Calculated properties

Within G0W0 from r2SCAN, Rh₃Ca₂Ge (R3̄m) is found to have a G0W0 quasiparticle lifetime of electrons 2 eV above the Fermi level of 6.2 fs, an electron IMFP at 2 eV (G0W0) of 3.5 nm, an electron IMFP at 5 eV (G0W0) of 0.8 nm, a G0W0 quasiparticle lifetime of holes 2 eV below the Fermi level of 3.2 fs and a hole IMFP at 2 eV (G0W0) of 0.8 nm.
ZnCa₂Si₃ (Fmmm) was studied in G0W0 from r2SCAN, where its G0W0 quasiparticle lifetime of electrons 2 eV above the Fermi level equals 6.4 fs, its electron IMFP at 2 eV (G0W0) equals 4.3 nm, its electron IMFP at 5 eV (G0W0) equals 0.7 nm, its G0W0 quasiparticle lifetime of holes 2 eV below the Fermi level equals 7.6 fs and its hole IMFP at 2 eV (G0W0) equals 3.16 nm.